Formula & System & Method & Remark & out-of-plane IR intensity per cell [km/mol] \\
\hline
(101) surface of α-cristobalite SiO$_{2}$ with 4.9 Q³ silanols/nm² & band of the rock of CH3 bonded to C (mixed with the antisymmetric Hf-O stretch of O bonded to C and Hf; the 4th highest in wavenumber of 5 such; one mode per cell) at the reacting site after the step O-H* + Hf(OiPr)4 → O-Hf(OiPr)3* + iPrOH, 1.6 nm² cell & r2SCAN+rVV10 & not checked against measurements; the product may have lower forms & 5.8 \\